| Crystal | Symmetry | System | Method | Result |
|---|---|---|---|---|
| Fe₄Hf₃Ta(110) surface | P4/mmm | 6.5 Å film | r2SCAN | mean nearest-neighbour distance 2.642 Å; film thickness measured between the outermost atomic centers 4.603 Å; shortest interatomic distance d_min 2.548 Å |
| Cl₆Li₂Os | R3̄ | 2D sheet, 2 layers | r2SCAN+rVV10 | mean nearest-neighbour distance 2.379 Å; separation of the outermost nuclei along the surface normal 8.400 Å; mean interlayer spacing ⟨d⟩ 5.712 Å |
| Ru4Ni | Immm | (010) surface, 5.5 Å film | r2SCAN | mean nearest-neighbour distance 2.532 Å; film thickness measured between the outermost atomic centers 3.619 Å; shortest interatomic distance d_min 2.452 Å |
| Ag₂InZr(110) surface | Fm3̄m | 9.5 Å film | r2SCAN | mean nearest-neighbour distance 2.912 Å; film thickness measured between the outermost atomic centers 7.831 Å; shortest interatomic distance d_min 2.845 Å |
| IrCo4 | I4/m | (100) surface, 8.4 Å film | r2SCAN | mean nearest-neighbour distance 2.441 Å; film thickness measured between the outermost atomic centers 7.561 Å; shortest interatomic distance d_min 2.346 Å |
| Al₂Fe₃(010) surface | Fdd2 | 12.3 Å film | PBEsol | mean nearest-neighbour distance 2.387 Å; film thickness measured between the outermost atomic centers 10.77 Å; shortest interatomic distance d_min 2.261 Å |
| Pb₃Yb | - | (111)-cut slab, about 8 Å thick, with Pd for the outermost Pb | PBEsol | mean nearest-neighbour distance 2.836 Å; separation of the outermost nuclei along the surface normal 5.141 Å; dNN between a substituted site and the rest of the film 2.678 Å |
| Ag₃Cu₇(110) surface | Pmmm | 8.1 Å film | r2SCAN | mean nearest-neighbour distance 2.505 Å; shortest interatomic distance d_min 2.394 Å |